First-principles data

An Er atom occupying a Ga lattice site (Er_Ga) in GaSb was studied in HSE06, where its only stable charge equals 0.00 e.